{"formula": "Ba2In4IrPd(010) surface", "sg": "Amm2, #38", "case": "9.0-Å-thick slab", "xc": "hybrid DFT (HSE06)", "DOS within ~0.2 eV of E_F [states/eV per atom]": 0.406}
{"formula": "F8NiPd2(100) surface", "sg": "C2/m, #12", "case": "13.4-Å-thick slab", "xc": "WC", "remark": "not the ground state", "DOS within ~0.2 eV of E_F [states/eV per atom]": 0.485, "spin polarization near E_F [%]": -39.14, "largest single-site spin moment (m_max) [Bohr magnetons]": 1.559}
{"formula": "Ba2CaO6Ta(010) surface", "sg": "C2/m, #12", "case": "11.9-Å-thick slab", "xc": "DFT (r2SCAN)", "DOS within ~0.2 eV of E_F [states/eV per atom]": 0.969}
{"formula": "Co4FeNi8(100) surface", "sg": "C2/m, #12", "case": "11.7-Å-thick slab", "xc": "hybrid DFT (HSE06)", "DOS within ~0.2 eV of E_F [states/eV per atom]": 0.231, "spin polarization near E_F [%]": -23.61, "largest single-site spin moment (m_max) [Bohr magnetons]": 3.343}
{"formula": "HfSnZr(010) surface", "sg": "Pnma, #62", "case": "9.6-Å-thick slab", "xc": "hybrid DFT (HSE06)", "DOS within ~0.2 eV of E_F [states/eV per atom]": 0.866}
{"formula": "BaCa2Mg2In2", "sg": "R-3m", "case": "(11-20) surface, 5.1 Å film", "xc": "hybrid DFT (HSE06)", "DOS within ~0.2 eV of E_F [states/eV per atom]": 0.858}
{"formula": "CrRh4Ti5(101) surface", "sg": "P4/mmm, #123", "case": "11.7-Å-thick slab", "xc": "DFT (PBEsol)", "DOS within ~0.2 eV of E_F [states/eV per atom]": 0.915, "spin polarization near E_F [%]": -0.06, "largest single-site spin moment (m_max) [Bohr magnetons]": 0.676}
{"formula": "CaMg5Sn6", "sg": "C2/m", "case": "(010) surface, 21.5 Å film", "xc": "DFT (r2SCAN)", "DOS within ~0.2 eV of E_F [states/eV per atom]": 0.418}